Simulation summary

Formula; Symmetry; Case; Theory; Average nearest-neighbor distance [Å]; Geometric slab thickness excluding atomic radii [Å]; Smallest interatomic separation [Å]
Pt5Sn(010); Cmmm, #65; 11.9 Å slab; r2SCAN meta-GGA; 2.756; 9.714; 2.739
Sr5Se4Te(001); I4/m, #87; 9.4 Å slab; HSE06 hybrid DFT; 3.112; 6.784; 3.075
MnCo4Al5; P4/mmm; (110) surface, 8.0 Å film; r2SCAN meta-GGA; 2.435; 6.270; 2.390
Hf5Ga(010); Cmmm, #65; 6.5 Å slab; r2SCAN meta-GGA; 2.994; 4.148; 2.994
Rh8Ni(001); I4/mmm, #139; 7.5 Å slab; r2SCAN meta-GGA; 2.584; 5.586; 2.535
FrLiZnPo2(100); I-4m2, #119; 6.8 Å slab; HSE06 hybrid DFT; 2.951; 5.153; 2.652
Ag4Al3; C2/m; (100) surface, 11.0 Å film; DFT (PBEsol); 2.690; 9.718; 2.628
CsPdBr3(010); C2/m, #12; 21.4 Å slab; HSE06 hybrid DFT; 2.686; 19.84; 2.417